Simulation summary

We ran r²SCAN+rVV10 on L10 NiPt [P4/mmm] (remark: doubtful: the cell and its end members may not have kept one structure) and found that its enthalpy of mixing ΔH_mix with respect to pure Fm-3m platinum and Fm-3m nickel is -126.4 meV/atom.